{"formula": "Ba2SnAsP", "sg": "P21/m", "xc": "r2SCAN+rVV10", "ratio of bulk modulus to shear modulus": 2.92, "longitudinal acoustic velocity [km s⁻¹]": 3.17, "S-wave velocity V_S [km s⁻¹]": 1.54, "v_m [km s⁻¹]": 1.73, "T_Debye [K]": 161, "amorphous limit of the lattice thermal conductivity [W/m·K]": 0.34}
{"formula": "Pt2TiIn", "sg": "Pmmn", "xc": "DFT-r2SCAN", "remark": "metallic, and in good metals electrons carry most of the heat", "ratio of bulk modulus to shear modulus": 3.40, "longitudinal acoustic velocity [km s⁻¹]": 4.30, "S-wave velocity V_S [km s⁻¹]": 1.97, "v_m [km s⁻¹]": 2.22, "T_Debye [K]": 261, "amorphous limit of the lattice thermal conductivity [W/m·K]": 0.71}